Calculated properties

trigonal Cl<sub>6</sub>CsYZn (P312, no. 149) by r²SCAN+rVV10 -> formation energy per atom -2.19 eV atom⁻¹